Simulation summary

## interstitial H near the interface of SiO2 on Si(001), 0.5 Å into the Si from interface 1, bonded to 2 Si at charge +1, bonded to 1 Si at charge -1
r²SCAN results
remark: one site in one model; shallow levels aren't counted; its depth differs with its charge
stable defect charge at E$_F$ − E$_V$ = 0, with E$_V$ that of Si: 1 e
defect charge state with the Fermi level at the Si conduction band edge: -1 e

## interstitial H near the interface of HfO2/SiO2 on Si(001), 2.8 Å into the amorphous SiO2 from interface 3, the second interface of SiO2 with HfO2, bonded to 1 O at charge +1, bonded to 1 Si at charge -1
HISS results
remark: one site in one model; shallow levels aren't counted; includes a wider rearrangement of the stack; its rebonding leaves an atom further out short of a bond
stable defect charge at E$_F$ − E$_V$ = 0, with E$_V$ that of Si: 1 e
defect charge state with the Fermi level at the Si conduction band edge: -1 e